Calculated properties

N₆Zn in P2₁/c, (100) biaxial strain, ε = +1.5% | rVV10 | lowest optical phonon frequency at Γ (imaginary shown as negative): 29.81 cm⁻¹
AlCoCuRu in I4/mmm | DFT (PBEsol) | net spin moment: 0.39 μB/atom
Mo2Ga in I4/mmm | r2SCAN meta-GGA | average DOS within approximately ±0.2 eV of the Fermi level: 0.800 states/eV per atom | ⟨v_F⟩: 3.623 10⁵ m/s | free-carrier plasma energy averaged over all directions: 5.108 eV | unscreened plasma energy in the basal plane: 4.857 eV | Drude ħω_p (c-axis component): 5.574 eV | (ρλ)_avg over directions: 9.276 10⁻¹⁶ Ω m²
Ni6In5Sn in R32 | SevenNet-l3i5 (machine-learned potential) | Voigt–Reuss–Hill shear modulus: 22.73 GPa | modulus of elasticity (Hill average): 63.59 GPa | ω_max(Γ) of the simulation cell: 220.7 cm⁻¹ | energy relative to the composition-weighted average of NiSn and NiIn in their P63/mmc forms: -4.909 meV atom⁻¹ | ν_VRH: 0.399
Ag₂NaRbSe₂ in P3̄m1 | PET-OMAD-S (machine-learned potential) | formation enthalpy: -0.61 eV atom⁻¹
NZr₂ in P3̄m1 | r2SCAN meta-GGA (remark: without LO-TO splitting) | ω_max(Γ): 489 cm⁻¹
In2ZrF6 in P-3m1, -1.2% biaxial strain in the (0001) plane | HSE06+BSE | binding energy of the lowest Q = 0 exciton: 0.733 eV | E_X (lowest bright state): 3.553 eV | refractive index at 589 nm including excitonic effects: 2.241
ilmenite NiO₃Ti, ε_[11̄00] = +1.5%, uniaxial | HSE06 hybrid DFT (remark: not the ground state) | lowest optical phonon frequency at Γ (imaginary shown as negative): 188.8 cm⁻¹
NbS₄W in P2/m | DFT (PBEsol) (remark: doubtful: it includes the strain energy of another functional's geometry) | formation enthalpy: -0.84 eV atom⁻¹
Ti3AlC in Pm-3m, +2.4% biaxial strain in the (001) plane | DFT-LDA | volume per atom: 14.4 Å3/atom
Al₃Ir₂Sc in P6/mmm | MACE-MPA-0 (machine-learned potential) | Voigt–Reuss–Hill shear modulus: 67.50 GPa | modulus of elasticity (Hill average): 174.5 GPa | C11: 194.9 GPa | C12: 101.8 GPa | C13: 89.65 GPa | C33: 336.1 GPa
AlIn₂Mg in I4̄m2, (001) biaxial strain, ε = -1.5% | DFT-LDA (remark: doubtful) | energy difference ΔE with respect to the unstrained lattice: 3.031 meV atom⁻¹